Simulation summary

CsSmMnSe$_{3}$ (Cmcm, No. 63) by r2SCAN+DMFT at 600 K (remark: 4f levels left out) => relative DMFT spectral weight of the magnetic ions at the poorer gap edge (taken as 0 for no gap or a gap set by a wide band) 21 %